First-principles data

Calculations on triclinic ordered Rb0.25K0.75Cl2 (P1) with PBEsol yield a density of 2.092 g/cm³, a mean distance to the nearest neighbour of 2.662 Å, a lattice constant a of 6.262 Å, a lattice constant b of 6.263 Å, a lattice constant c of 10.10 Å and a mean distance from K to its 7 nearest neighbours of 3.198 Å.

Calculations on a neutral Nb vacancy defect (Vac_Nb) (site 1 of 3) in trigonal ordered HfTa0.5Nb1.5N3 (P3m1) (48-atom cell) with PBEsol yield a density of states within about 0.4 eV of the Fermi level of 0.295 states/eV per atom.

With PBEsol, we obtain for tetragonal Th2NBiO (I-4m2) (remark: without LO-TO splitting) a highest zone-center phonon frequency of 478 cm-1.

Calculations on monoclinic ordered CsHgBrI1.5Cl0.5 (Pm) with HSE06 (remark: doubtful: it relaxed to a cell whose proportions differ from the given one's by over 8%) yield a calculated band gap of 3.4 eV.

Calculations on SrBi2SnO6 (R3) with r2SCAN yield a calculated widest gap near the Fermi level of 3.333 eV and a calculated gap between filled and empty levels of 3.333 eV.

Calculations on S replacing Se (S_Se) in chalcopyrite CuInSe2 (I-42d) (1 in 16) with r2SCAN yield a lattice constant a of 5.790 Å, a lattice constant c of 11.62 Å, a mean distance from the doped site to its 4 nearest neighbours of 2.404 Å and a change in volume per atom of -0.902 %.

Calculations on tetragonal TiTaNb (I4mm) with r2SCAN-L yield a density of states within about 0.2 eV of the Fermi level of 1.856 states/eV per atom and a mean Fermi velocity of 3.076 10⁵ m/s.

With PET-MAD-S 1.6+D3(BJ) (machine-learned potential), we obtain for Pb replacing Al (Pb_Al) (site 3 of 3) in tetragonal Ag3InAl2Se6 (I-4) (1 in 4) a substitution energy of 2.2 eV.

With r2SCAN, we obtain for Se replacing P (Se_P) in monoclinic YPt3P (Pm) (1 in 6) a density of states within about 0.4 eV of the Fermi level of 0.462 states/eV per atom.

With MS-PBEl, we obtain for tetragonal CaRuB (P4/nmm) a density of states within about 0.4 eV of the Fermi level of 0.561 states/eV per atom.

With r2SCAN, we obtain for Pb3Sn2S2Se3 (R3m) a volume of 27 Å³/atom.

Calculations on a neutral Ni vacancy defect (Vac_Ni) in cubic Fe6NiGaN2 (Fm-3m) (40-atom cell, from the pure elements) with LDA yield a formation energy of 1.2 eV.

With SOGGA, we obtain for the (10-10) surface of MgPdGa (P-62m) (8.5 Å film) a density of states within about 0.2 eV of the Fermi level of 0.398 states/eV per atom.

With r2SCAN, we obtain for a neutral Sc vacancy defect (Vac_Sc) (site 2 of 2) in rhombohedral LiSc2NbO6 (R3) (40-atom cell, from the pure elements) a formation energy of 14.1 eV.

With r2SCAN, we obtain for tetragonal Fe2AlSi (P4/mmm) a density of states within about 0.4 eV of the Fermi level of 0.813 states/eV per atom.

Calculations on CuWO4 (P21/c) with HSE06 (remark: not the ground state) yield a lattice constant a of 5.386 Å, a lattice constant b of 4.642 Å, a lattice constant c of 5.590 Å, a density of 7.839 g/cm³, a mean distance to the nearest neighbour of 1.869 Å and a β of the conventional cell of 109.3 °. In experiments on CuWO4 (distorted wolframite, P-1), the density is 7.79 g/cm³ (single crystal, X-ray density, X-ray diffraction).

Calculations on orthorhombic TiRhPdCu (Pmmm) with r2SCAN+SOC yield a density of states within about 0.4 eV of the Fermi level of 0.377 states/eV per atom.

With PBEsol, we obtain for Ag substituting for In in MgLaZnIn2 (I-4m2) (1 in 10) a substitution energy of 0.3 eV.

With vdW-DF2, we obtain for B replacing Ge (B_Ge) in tetragonal Zn2GeO4 (I4_1/amd) (1 in 4) a substitution energy of 1.3 eV.

With r2SCAN, we obtain for a neutral N vacancy (site 1 of 4) in Ga3AlN4 (Fmm2) (32-atom cell) a net spin moment of the cell of 1 μB and a largest spin moment on one atom of 0.098 μB.

With HISS, we obtain for the (100) face of tetragonal TaFePt2 (I4/mmm) (3.8 Å film) (remark: doubtful) a spin polarisation near the Fermi level of -6.98 %.

Calculations on a nanosheet of monoclinic RhGaSe3 (P2_1/m) (2 layers) with LDA yield an ionization energy of 5.6 eV.

With PBEsol, we obtain for Zr4PdAg (P4/mmm) (remark: without LO-TO splitting) a highest zone-center phonon frequency of 225 cm-1.

Calculations on monoclinic Pt2AuZn6 (C2/m) with SG4 yield a calculated band gap of 0.0 eV.